| crystal | space group | system | functional | remark | result |
|---|---|---|---|---|---|
| B1 TiC | - | - | PBEsol + Boltzmann transport with electron-phonon scattering | the same calculation in r2SCAN missed its lab check on Hall coefficients for a constant mean free path; may not be converged | ordinary low-field Hall coefficient R_H at 295 K (negative for electrons) 0.408 ×10⁻¹⁰ m³/C; lattice-scattering-limited Hall mobility at 295 K 3.4 cm² V⁻¹ s⁻¹ |
| AlIr5Mg2B2 | P4/mbm | r2SCAN structure | r²SCAN + SOC + Boltzmann transport with a constant relaxation time | the same calculation in r2SCAN missed its lab check on Hall coefficients for a constant mean free path; a component's sign depends on the scattering that is assumed; so anisotropic that a polycrystal's value can lie far from the mean | ordinary low-field Hall coefficient R_H for B ∥ a at 295 K (negative for electrons) 2.03 ×10⁻¹⁰ m³/C; normal Hall coefficient at 295 K in a weak magnetic field parallel to c (negative for n-type conduction) 6.34 ×10⁻¹⁰ m³/C; ordinary Hall effect (OHE) coefficient averaged over orientations at 295 K (weak field, negative for electrons) 3.47 ×10⁻¹⁰ m³/C |
| Rh3Te8 | R-3 | r2SCAN structure | r²SCAN + Boltzmann transport with a constant mean free path | this method missed its lab check; without dispersion, so weakly bound layers or chains may lie too far apart; so anisotropic that a polycrystal's value can lie far from the mean | ordinary low-field Hall coefficient R_H for B ∥ a at 295 K (negative for electrons) -18.4 ×10⁻¹⁰ m³/C; normal Hall coefficient at 295 K in a weak magnetic field parallel to c (negative for n-type conduction) -15.6 ×10⁻¹⁰ m³/C; ordinary Hall effect (OHE) coefficient averaged over orientations at 295 K (weak field, negative for electrons) -17.4 ×10⁻¹⁰ m³/C |
| GaPdLi2 | F-43m | r2SCAN structure | r²SCAN + SOC + Boltzmann transport with a constant mean free path | the same calculation in r2SCAN missed its lab check; the mean Hall coefficient's sign depends on the scattering that is assumed | ordinary low-field Hall coefficient R_H at 295 K (negative for electrons) -0.072 ×10⁻¹⁰ m³/C |